Computed values

With optB88-vdW, we obtain for GeClI in Pnma (keeping the SnClI lattice) an electron effective mass of 0.44 mₑ. Calculations on C8H18N2Se4 in C2/m with vdW-DF-C09 yield an electron effective mass of 1.56 mₑ.